At the r2SCAN on HSE06 geometries level, lanthanum replacing zirconium paired with hydrogen in an interstitial position in monoclinic ZrO₂ (P2₁/c) (charge +1, spin 1/2, about C1 symmetry, nucleus: O with 3 Zr at 2.15 to 2.25 Å and 1 La at 2.41 Å, 4.48 Å from the atom with the most spin) (remark: a lower, rearranged state exists; in a test radical the isotropic part was over 25% off the all-electron value) shows an isotropic ¹⁷O HFCC of -4.30 MHz and an anisotropic ¹⁷O hyperfine coupling constant b (A∥ = a + 2b) of -3.10 MHz.